Task: estimate the PBEsol ΔSCF on r2SCAN+rVV10 geometries result for a surface Ru atom (bonded to 9 Ru, and to S of the adsorbate; level with the adsorbate-free surface's top heavy atom; one of 2 alike) beside reacted BuSH (split into C4H9S (on Ru) and H (on Ru)) on clean (0001) surface of ruthenium (areal coverage of 0.99 per square nanometer) (remark: its lab check passed, but had no case like this; other products may be lower).
Answer: Ru 3d5/2 BE (vs. E$_F$, one-point calibration to experiment) 279.73 eV and Ru 3d5/2 core-level shift with respect to the substrate line -0.26 eV